SiBi4Se7 [P-3m1, trigonal], -3% biaxial strain in the (0001) plane by r2SCAN+rVV10 -> εzz (z normal to the (0001) plane) 2.974 %
W2MoS2Se2Te2 [P3m1], +1.5% biaxial strain in the (0001) plane by r2SCAN+D3(BJ) -> εzz (z normal to the (0001) plane) -0.530 %
RhLa2CaO6 [R-3, rhombohedral], -2.25% biaxial strain in the (0001) plane by r²SCAN -> εzz (z normal to the (0001) plane) 2.181 %
In3VO7 [R3m], -2% biaxial strain in the (0001) plane by HSE06 -> εzz (z normal to the (0001) plane) 2.162 %
H4MnAs3NS6 [R3, rhombohedral], +2.25% biaxial strain in the (0001) plane by HSE06 -> εzz (z normal to the (0001) plane) -1.243 %
NiCoFeMn [R3m, rhombohedral], +1.5% biaxial strain in the (0001) plane by PBEsol -> εzz (z normal to the (0001) plane) -0.664 %
VTa2HfC3 [R3m, rhombohedral], +1% biaxial strain in the (0001) plane by r²SCAN -> εzz (z normal to the (0001) plane) -0.815 %
MgCaPH [R-3m, rhombohedral], +1% biaxial strain in the (0001) plane by HSE06 -> εzz (z normal to the (0001) plane) -0.639 %
Pd3Co2Fe2 [R3m, rhombohedral], +2.4% biaxial strain in the (0001) plane by PBEsol -> εzz (z normal to the (0001) plane) -2.178 %
Sn3S4Te2 [P3m1, trigonal], +2% biaxial strain in the (0001) plane by r2SCAN+D3(BJ) -> εzz (z normal to the (0001) plane) -2.282 %
Ru4VSc3 [R-3m, rhombohedral], +1.5% biaxial strain in the (0001) plane by r²SCAN -> εzz (z normal to the (0001) plane) -1.435 %
In7GaP5Sb3 [R3m], +0.75% biaxial strain in the (0001) plane by r²SCAN -> εzz (z normal to the (0001) plane) -0.415 %
Mo2WTaC4 [P3m1, trigonal], +2% biaxial strain in the (0001) plane by r²SCAN -> εzz (z normal to the (0001) plane) -0.690 %
MgMoF6 [P-31c], -0.8% biaxial strain in the (0001) plane by HSE06 -> εzz (z normal to the (0001) plane) 0.311 %
In7GaSe4S4 [P3m1], +3% biaxial strain in the (0001) plane by r2SCAN+D3(BJ) -> εzz (z normal to the (0001) plane) -2.224 %
Bi4InSe7 [P-3m1, trigonal], +1% biaxial strain in the (0001) plane by r2SCAN+D3(BJ) -> εzz (z normal to the (0001) plane) -1.244 %
ZnHg2Cd3Te6 [P3m1, trigonal], +1.6% biaxial strain in the (0001) plane by HSE06 -> εzz (z normal to the (0001) plane) -1.071 %
Ga2NiFe4 [R-3m, rhombohedral], +1.5% biaxial strain in the (0001) plane by PBEsol -> εzz (z normal to the (0001) plane) -0.778 %
InRhCe [P-62m, hexagonal], +1.5% biaxial strain in the (0001) plane by r²SCAN -> εzz (z normal to the (0001) plane) -1.936 %
Ni3IrTi3Si5 [R3m, rhombohedral], +1% biaxial strain in the (0001) plane by r²SCAN -> εzz (z normal to the (0001) plane) -0.816 %
Zn2BaAs2 [P-3m1, trigonal], -2% biaxial strain in the (0001) plane by r²SCAN -> εzz (z normal to the (0001) plane) 1.052 %
Nb6Mg3O11 [P-3m1, trigonal], -2.25% biaxial strain in the (0001) plane by HSE06 -> εzz (z normal to the (0001) plane) 1.707 %
MgGaInO4 [R3m, rhombohedral], +0.8% biaxial strain in the (0001) plane by r²SCAN -> εzz (z normal to the (0001) plane) -0.725 %
Zn3Be3S4Te2 [P3m1, trigonal], +1.5% biaxial strain in the (0001) plane by HSE06 -> εzz (z normal to the (0001) plane) -0.692 %
GaSnAgF6 [P3, trigonal], -0.75% biaxial strain in the (0001) plane by r2SCAN+rVV10 -> εzz (z normal to the (0001) plane) 0.641 %
CaMg5As4 [P-3m1], -1% biaxial strain in the (0001) plane by HSE06 -> εzz (z normal to the (0001) plane) 0.573 %
TiNb2Ru4Al [R-3m], +1% biaxial strain in the (0001) plane by r²SCAN -> εzz (z normal to the (0001) plane) -0.861 %
Ga3Se2S [P3m1, trigonal], -1.5% biaxial strain in the (0001) plane by HSE06+D3 -> εzz (z normal to the (0001) plane) 0.776 %
15R-zinc(II) sulfide, +4.5% biaxial strain in the (0001) plane by r²SCAN -> εzz (z normal to the (0001) plane) -2.591 %
SiGe3 [P3m1, trigonal], +3% biaxial strain in the (0001) plane by r²SCAN -> εzz (z normal to the (0001) plane) -0.829 %
Mn3GaVSe8 [R3m], -1% biaxial strain in the (0001) plane by PBEsol (remark: doubtful) -> εzz (z normal to the (0001) plane) 0.488 %
VNb2Ta2C5 [R3m, rhombohedral], +0.75% biaxial strain in the (0001) plane by r²SCAN -> εzz (z normal to the (0001) plane) -0.556 %